Computed values

MgI2 (P3m1), 2D sheet, number of layers: 4 by rVV10 -> effective mass of electrons 0.41 m_e